## Li4MoFe3P4 in Amm2, #38
DFT (PBE) results
V/N: 14.1 A^3/atom

## NaNbSe2 in P63/mmc, #194, -1.2% biaxial strain in the (0001) plane
r2SCAN meta-GGA results
electron effective mass m*: 0.50 mₑ